Computed values

| formula | space group | case | functional | remark | result |
|---|---|---|---|---|---|
| [Pt(NH$_{2}$OH)(H$_{2}$O)$_{3}$]²⁺ + NH$_{2}$OH ⇌ [Pt(NH$_{2}$OH)$_{2}$(H$_{2}$O)$_{2}$]²⁺ + H$_{2}$O in water | - | ligand, in any protonation state: hydroxylamine | DLPNO-CCSD(T)/CBS//B3LYP-D4 plus ωB97M-V/SMD solvation with no outer waters | the same calculation in ωB97M-V/SMD missed its lab check; the method's mean absolute error on like measurements is 9.5 log units | log10 of the stability constant at 25 °C 13.3 |
| interstitial oxygen in low-density amorphous InGaZnO$_{4}$ (4.75 g/cm³) | - | at a site where it rests at charge 0 as a peroxide ion, with O bonded to Ga at 1.90 Å, In at 2.28 Å, and O bonded to Zn at 2.15 Å, In at 2.25 Å, In at 2.26 Å | hybrid DFT (HSE06) | a learned potential made the glass; not checked against measurements, and a related check on crystals missed; a single hole may be bound too weakly; one site in one model; includes a lasting rearrangement of the glass; a lower form of another sort isn't counted | effective correlation energy U -1.09 eV |
| Al$_{2}$S$_{2}$Se monolayer, α-In$_{2}$Se$_{3}$ structure, sulfur-aluminum-sulfur-aluminum-selenium from the bottom | - | the polar form is the one with its fourfold metal below, in the reversed form with its fourfold metal above, on the polar form's lattice | DFT (LDA) | not checked against measurements | VB edge position relative to E$_{vac}$ on the upper side -5.341 eV; E$_{CBM}$ − E$_{vac}$ (top side) -3.098 eV |
| wurtzite GaN | - | defect pair of an interstitial fluorine atom and substitutional germanium on the gallium site, charge 0, Cs symmetry | PBEsol at r2SCAN's lattice | further local modes may be missing | length of the defect's F-Ge bond 1.955 Å |
| interstitial H near the interface of Al2O3 on Si(001) | - | 0.0 Å into the amorphous Al2O3 from interface 2, the lower (001) face of Si against Al2O3, bonded to 1 Si at charge +1, bonded to 1 Si at charge -1 | DFT (r2SCAN) | one site in one model; one charge is only metastable; the same calculation in HSE06 missed its lab check | +1/-1 trap level above the silicon valence band edge -0.02 eV |
| Si(100)-(2×1), with one OH and one H on each dimer, and every OH on the same side of the row, then modified (OH replaced by F: 0.8 per nm²) | - | recoil ejection of SiF from the surface, kick along the outward normal to the group SiF as a whole, which has 3 Si-Si bonds to the surface and whose Si lies 2.11 Å below the highest atom, 1.18 nm² cell at 0 K, one trajectory after a recoil of 8.701 eV | r2SCAN molecular dynamics | - | Δz(SiF, t = 8.8 fs) 0.52 Å; Δz(SiF, t = 19.3 fs) 1.06 Å; Δz(SiF, t = 29.8 fs) 1.51 Å; Δz(SiF, t = 44.8 fs) 2.04 Å; Δz(SiF, t = 59.8 fs) 2.51 Å; Δz(SiF, t = 79.3 fs) 3.03 Å |
| Σ5 (310)[001] symmetric tilt coincidence-site-lattice boundary in CsCl-type IrAl with Sn occupying the Al site | - | substituting on the most compressed Al site, one solute atom per 0.85 nm² | DFT (r2SCAN) | not checked against measurements | bulk-to-segregation-site energy difference for the solute, substitutional in bulk IrAl as reference (negative = exothermic segregation) -0.72 eV |
| fluorine-terminated rutile SnO$_{2}$(110) at 9.3 F nm⁻² | - | reaction Sn* + 4 F* + 4 C2H6(g) → Sn vacancy + Sn(C2H5)4(g) + 4 HF(g) at a top Sn atom (originally bonded to 5 O and 1 F), 1.29 nm² cell | r2SCAN+rVV10 | this method missed its lab check on which materials etch; sensitive to the slab's thickness | energy of the overall reaction per atom removed 9.44 eV |
| Ru | P6$_{3}$/mmc | (0001) cleavage through a layer of substitutional Ag on Ru sites, 3.95 Ag per nm² or 1 per 4 primitive cells of the plane, neutral cell, cut between atomic planes 2.13 Å apart | PBEsol on rescaled r2SCAN geometries | not checked against measurements | W$_{sep}$(with Ag) − W$_{sep}$(pure) per Ag atom for rigid cleavage -1.54 eV; maximum traction under rigid separation (estimated at the r2SCAN peak-traction opening) 36.3 GPa; relative change in maximum cleavage stress with respect to the pristine crystal, estimated at the separation where the r²SCAN traction peaks -13.9 % |
| Ge-doped m-Hf$_{0.75}$Zr$_{0.25}$O$_{2}$ (P21/c), 3.12 cat% Ge | - | stress-free, one quasi-random Hf23Zr8GeO64 cell | hybrid DFT (HSE06) | not checked against measurements | ε$_{∞}$ (mean) 4.32 |
| ZrSi$_{2}$ | Cmcm | C49 structure, axes c < a < b, in shear on (010) along [100], other stresses relaxed | DFT (r2SCAN) | - | lowest phonon frequency on a small supercell's q-grid at shear strain γ = 17.5% (zone-center acoustic modes omitted, negative for an unstable mode) 2.37 THz |
| F-terminated wurtzite ZnO(10$\bar{1}$0) with 11.9 F/nm² | - | ligand transfer F* + ZrCl4 → Cl* + ZrFCl3, which hands Cl to a top Zn atom (originally bonded to 4 F and 1 O), 1.34 nm² cell | ωB97M-V//r2SCAN+rVV10 | r2SCAN+rVV10 missed its lab check on barriers; a higher saddle may lie on the way; a more strongly bound state lies off this path; the surface is metastable, as it has a lower form | effective activation energy E$_{a}$,eff (largest uphill climb from any state to a later one, desorption included) 1.76 eV |
| V_O-2H complex in a-InGaO with In:Ga = 1:5 | - | - | HSE06 (relaxed in HSE06) | a learned potential made the glass; not checked against measurements; the RPA puts such levels lower in energy | standard deviation of the ε(+2/0) transition level across defect sites 0.21 eV; std. dev. of ε(+2/0) across sites, each charge state taken after any hop to lower energy 0.24 eV |
| amorphous HfO2 on amorphous InGaZn4O7 | - | O atom (bonded to 1 H at 0.99 Å, 1 Zn at 2.05 Å and 1 In at 2.15 Å; bonded to the added H; 3.4 Å into the amorphous InGaZn4O7 from the interface) at an O vacancy with added NH (charge +6; 1.6 Å into the amorphous InGaZn4O7 from the interface) in a stack | r2SCAN ΔSCF on HSE06 geometries | atoms' shifts narrowly missed their lab check; one small model of the interface; includes a wider rearrangement of the stack; an unsure alignment; atoms move off their sites; the passivant doesn't stay bonded at the defect | O 1s binding energy shift with respect to the same atom without the defect 1.26 eV |
| amorphous In-Ga mixed oxide with a molar In-to-Ga ratio of 3:1 | - | In atom (with a share of the trapped electrons; neighbours O at 2.08, 2.08 and 2.31 Å; nearest metal In at 2.66 Å; 3.72 Å from the defect) at interstitial H (charge -1; as a hydroxyl; nearest metals In at 2.5 Å, In at 2.5 Å, In at 2.8 Å, In at 3.0 Å and In at 3.3 Å) | DFT (r2SCAN) | a learned potential made the glass; it may ionize in a larger cell; metals trap two of the electrons, and in HSE06 such forms are almost never as stable as charge +1; includes a lasting rearrangement of the glass | s-electron gain inside the atomic sphere vs. the same atom with no defect 0.22 |
| parallel bilayer of GaSe-type AlSe on GaSe sliding from AbbA BccB to AbbA CaaC stacking | - | sites lettered from the bottom, anions in capitals, strained to a common lattice | optB86b-vdW | not checked against measurements | lattice constant 3.761 Å; change in the electrostatic potential jump, upper minus lower vacuum 25.1 mV; switchable out-of-plane polarization P_2D (half the absolute change in dipole per area) 0.111 pC/m |